Simulation summary

[r²SCAN] zincblende indium(III) phosphide, pair made of N on the P site and Si on the In site, charge +1, atom: P with 1 Si at 2.34 Å and 3 In at 2.61 to 2.66 Å, 2.3 Å from the defect: QTAIM atomic charge of P in the ground state = -1.01 e, Δq_Bader(P) relative to the pristine bulk = -0.19 e